We ran PET-MAD on a (101) slab of orthorhombic ZrRuSi (space group Pnma) and found that its ΔE_ads of undissociated N2 (relaxed and computed with an ML potential) is -1.30 eV.

When a (130) slab of anti-post-perovskite V3PN is calculated with PET-MAD, the ΔE_ads of undissociated N2 (relaxed and computed with an ML potential) is -0.55 eV.

We ran PET-MAD on a (11-21) slab of hexagonal Y3PdAg2In3 (space group P-62m) and found that its ΔE_ads of undissociated N2 (relaxed and computed with an ML potential) is -1.01 eV.

When a (11-21) slab of hexagonal LaMgGa (space group P-62m) is calculated with PET-MAD, the ΔE_ads of undissociated N2 (relaxed and computed with an ML potential) is -1.67 eV.